Formula; Case; Method; TS Al···C distance (bond cleavage) [Å]; abs(ν_imag) at the TS, rigid slab [cm⁻¹]; net adsorbate charge at the transition state from Bader analysis [e]; Zero-point vibrational energy correction to the forward reaction barrier [eV]
reaction Al(CH3)2Cl* → Al(CH3)Cl* + CH3* on Al/Ni-terminated NiAl(110) precovered with 3.2 PF3 per nm²; 0.94 nm² cell; rev-vdW-DF2; 2.80; 51; 0.11; -0.02
the reaction Al(C2H5)I* → AlI* + C2H5* on Al-terminated D023-ZrAl3(110); -; rev-vdW-DF2; 2.51; 61; -0.83; -0.03
Al(C2H5)3I(ads) → Al(C2H5)2I(ads) + C2H5(ads) on η2-phase CuAl(001), Al/Cu-terminated, Miller indices referred to axes b < c < a; -; rev-vdW-DF2; 3.13; 73; -0.85; -0.03